Calculated properties

PBE gives zinc-blende gallium phosphide (F-43m) (-2% biaxial strain in the (001) plane) a density of 4.109 g cm⁻³, an average nearest-neighbor distance of 2.365 Å, a smallest first-neighbour distance of phosphorus of 2.365 Å, a longest P bond length in the first coordination shell of 2.365 Å and a strain along the (001) plane normal of 1.663 %. When unstrained GaP (cubic -43m, F-43m) is measured, the density is 4130 kg/m³.
PBE predicts that CdIn2Se2Te2 (Fmm2) has a density of 5.311 g cm⁻³ and an average nearest-neighbor distance of 2.724 Å.
PBE gives CsMn2B2 (I4/mmm) a density of 4.465 g cm⁻³, an average nearest-neighbor distance of 2.375 Å, a cell parameter a of 3.870 Å, a unit-cell edge length c of 13.13 Å and an average distance from the B site to its 4 nearest neighbors of 2.016 Å.
PBEsol gives PtAg3 (Pm-3m) (+1.5% biaxial strain in the (001) plane) a density of 13.29 g cm⁻³, an average nearest-neighbor distance of 2.824 Å, a smallest first-neighbour distance of silver of 2.824 Å, a longest Ag bond length in the first coordination shell of 2.876 Å and a strain along the (001) plane normal of -2.232 %.